Calculated properties

amorphous InGaZnO4 of low density (5.53 g/cm³), O atom (bonded to 1 In and 2 Ga at 1.85 to 2.19 Å), defect-free, quenched sample 1 by LAK on r2SCAN geometries (remark: such values missed their lab check; a learned potential made the glass) → C_Q (e²qQ/h) of ¹⁷O 6.52 MHz